Simulation summary

clean Ir(100) surface, recoil ejection of Ir from the surface, kick along the outward normal to the Ir atom, which has 8 Ir-Ir bonds to the surface and is outermost, 1.18 nm² cell at 0 K, one trajectory after a recoil of 9.032 eV; r2SCAN molecular dynamics; kinetic energy of the Ir along the normal (at 17.32 fs) 7.89 eV; kinetic energy of the Ir along the normal (at 37.23 fs) 6.63 eV; kinetic energy of the Ir along the normal (at 59.12 fs) 5.21 eV; kinetic energy of the Ir along the normal (at 79.94 fs) 3.88 eV; kinetic energy of the Ir along the normal (at 109.92 fs) 2.48 eV; kinetic energy of the Ir along the normal (at 145.58 fs) 1.51 eV